DD-RSH-CAM predicts that zirconium-site silicon in ferroelectric orthorhombic ZrO2 (remark: this charge state isn't settled) has a distance between Si and its nearest neighbor O in the +4 charge state of 1.67 angstrom, an off-center distance of the Si dopant, charge state +4 of 0.75 angstrom, a distance between Si and its nearest neighbor O in the +2 charge state of 1.66 angstrom, an off-center distance of the Si dopant, charge state +2 of 0.23 angstrom, a distance between Si and its nearest neighbor O in the 0 charge state of 1.69 angstrom and an off-center distance of the Si dopant, charge state 0 of 0.25 angstrom. r2SCAN predicts that Si on Zr's site in HfZrO4 in P21 (an ordered alloy) (remark: this charge state isn't settled) has a distance between Si and its nearest neighbor O in the +2 charge state of 1.68 angstrom and an off-center distance of the Si dopant, charge state +2 of 0.24 angstrom.